compound & symmetry & method & result & measured \\
\hline
Y$_{4}$Be$_{4}$B$_{4}$O$_{20}$H$_{8}$ & P1 & DFT-HSE06 & computed direct band gap 6.52 eV & - \\
InAgS$_{2}$ & P2$_{1}$/m & DFT-HSE06 & computed direct band gap 1.99 eV & InAgS2 (chalcopyrite, I-42d): band gap 1.9 eV (298 K, low-temperature form) \\
CsNaPbF6 & P312 & DFT-HSE06 & computed direct band gap 5.80 eV & - \\
SnSr$_{4}$O$_{5}$ & Cm & DFT-r2SCAN & computed direct band gap 1.30 eV & - \\
NiIn2O5 & P21/c & r2SCAN+U & computed direct band gap 1.37 eV & - \\
Li7Nb2O9 & P-1 & DFT-HSE06 & computed direct band gap 2.96 eV & - \\
Mg$_{3}$Cu$_{2}$O$_{5}$ & C2/m & r2SCAN+U & computed direct band gap 2.20 eV & - \\
ReBaO$_{3}$ & P6$_{3}$/mmc & DFT-HSE06 & computed direct band gap 2.52 eV; crystal density 9.11 g cm⁻³; E$_{compound}$ − E$_{competing}$ phases 28 meV per atom & - \\
WNbGaO$_{6}$ & P$\bar{1}$ & DFT-r2SCAN & computed direct band gap 0.46 eV & - \\
LiKS & P4/nmm & DFT-HSE06 & computed direct band gap 4.30 eV & - \\
AlFe$_{3}$Na$_{4}$O$_{8}$ & P1 & r2SCAN+U & computed direct band gap 3.62 eV & - \\
Sb$_{14}$B$_{19}$N$_{19}$Te$_{14}$S$_{7}$ & P3 & DFT-HSE06 & computed direct band gap 1.28 eV; computed E$_{g}$ (with SOC) 0.94 eV & - \\
zinc-blende CdO & - & DFT-HSE06 & computed direct band gap 0.99 eV & CdO (cubic, Fm-3m): smallest direct gap 2.27 eV \\
TiRb$_{2}$Se$_{2}$S & P$\bar{1}$ & DFT-HSE06 & computed direct band gap 2.22 eV & - \\
Ag$_{2}$TeO$_{3}$ & P2$_{1}$/c & DFT-HSE06 & computed direct band gap 3.42 eV; crystal density 6.72 g cm⁻³; E$_{compound}$ − E$_{competing}$ phases 41 meV per atom & - \\
Fe3C4H6S3 & C2/m & DFT-r2SCAN & computed direct band gap 0.66 eV & - \\